We ran DFT-r2SCAN on Ta<sub>2</sub>Si (ditantalum silicide) (space group #140) and found that its superconducting T<sub>c</sub> for a Coulomb pseudopotential of 0.10 is 0.65 K and its superconducting T<sub>c</sub> for a Coulomb pseudopotential of 0.16 is 0.00 K. We ran DFT-r2SCAN on C1 N1 Ti4 (space group #14) and found that its superconducting T<sub>c</sub> for a Coulomb pseudopotential of 0.10 is 0.57 K and its superconducting T<sub>c</sub> for a Coulomb pseudopotential of 0.16 is 0.00 K. When Ag1 In1 Li2 (space group #216) is calculated with DFT-r2SCAN, the superconducting T<sub>c</sub> for a Coulomb pseudopotential of 0.10 is 0.52 K and the superconducting T<sub>c</sub> for a Coulomb pseudopotential of 0.16 is 0.00 K. When Ag1 Sn1 Y1 (space group #186) is calculated with DFT-r2SCAN, the superconducting T<sub>c</sub> for a Coulomb pseudopotential of 0.10 is 0.00 K and the superconducting T<sub>c</sub> for a Coulomb pseudopotential of 0.16 is 0.00 K. We ran DFT-r2SCAN on BaIn (space group Cmcm) and found that its superconducting T<sub>c</sub> for a Coulomb pseudopotential of 0.10 is 0.00 K and its superconducting T<sub>c</sub> for a Coulomb pseudopotential of 0.16 is 0.00 K. When B2 MgAu is calculated with DFT-r2SCAN, the superconducting T<sub>c</sub> for a Coulomb pseudopotential of 0.10 is 0.30 K and the superconducting T<sub>c</sub> for a Coulomb pseudopotential of 0.16 is 0.00 K. We ran DFT-r2SCAN on L12 LuGa<sub>3</sub> and found that its superconducting T<sub>c</sub> for a Coulomb pseudopotential of 0.10 is 3.6 K and its superconducting T<sub>c</sub> for a Coulomb pseudopotential of 0.16 is 1.6 K. We ran DFT-r2SCAN on Ba1 In2 Rh1 (space group #63) and found that its superconducting T<sub>c</sub> for a Coulomb pseudopotential of 0.10 is 0.29 K and its superconducting T<sub>c</sub> for a Coulomb pseudopotential of 0.16 is 0.00 K. We ran DFT-r2SCAN on Au3 Ge1 Sr1 (space group #129) and found that its superconducting T<sub>c</sub> for a Coulomb pseudopotential of 0.10 is 4.8 K and its superconducting T<sub>c</sub> for a Coulomb pseudopotential of 0.16 is 3.5 K. We ran DFT-r2SCAN on Al6 Au1 Sr1 (space group #123) and found that its superconducting T<sub>c</sub> for a Coulomb pseudopotential of 0.10 is 0.00 K and its superconducting T<sub>c</sub> for a Coulomb pseudopotential of 0.16 is 0.00 K. When P3 Pd7 (space group #148) is calculated with DFT-PBEsol, the superconducting T<sub>c</sub> for a Coulomb pseudopotential of 0.10 is 1.3 K and the superconducting T<sub>c</sub> for a Coulomb pseudopotential of 0.16 is 0.41 K. We ran DFT-r2SCAN on Ca2 Ni1 Pt2 (space group #71) and found that its superconducting T<sub>c</sub> for a Coulomb pseudopotential of 0.10 is 0.00 K and its superconducting T<sub>c</sub> for a Coulomb pseudopotential of 0.16 is 0.00 K. We ran DFT-r2SCAN on Mn5 Nb4 Ti1 (space group #123) and found that its superconducting T<sub>c</sub> for a Coulomb pseudopotential of 0.10 is 0.00 K and its superconducting T<sub>c</sub> for a Coulomb pseudopotential of 0.16 is 0.00 K. We ran PBEsol + spin-orbit coupling on Mo1 Nb2 Sn1 (space group #131) and found that its superconducting T<sub>c</sub> for a Coulomb pseudopotential of 0.10 is 1.3 K and its superconducting T<sub>c</sub> for a Coulomb pseudopotential of 0.16 is 0.24 K. We ran PBEsol + spin-orbit coupling on Pa1 Pt3 (space group #194) and found that its superconducting T<sub>c</sub> for a Coulomb pseudopotential of 0.10 is 0.00 K and its superconducting T<sub>c</sub> for a Coulomb pseudopotential of 0.16 is 0.00 K. We ran DFT-r2SCAN on C15 SrPd<sub>2</sub> and found that its superconducting T<sub>c</sub> for a Coulomb pseudopotential of 0.10 is 0.00 K and its superconducting T<sub>c</sub> for a Coulomb pseudopotential of 0.16 is 0.00 K.